compound & case & theory & remark & transition level above valence band of In0.5Ga0.5As (-1/-2) [eV] \\
\hline
Ga at the As site near the cation-terminated In$_{0.5}$Ga$_{0.5}$As(001) interface with Al$_2$O$_3$ on top & site 2.6 Å inside In$_{0.5}$Ga$_{0.5}$As from interface 1, where the upper (001) face of In$_{0.5}$Ga$_{0.5}$As, terminated by cations, meets Al$_2$O$_3$, with 2 Ga and 2 In nearest neighbours & HISS & one site in one model; one charge is only metastable; includes a wider rearrangement of the stack; the same calculation in HSE06 missed its lab check & 1.13 \\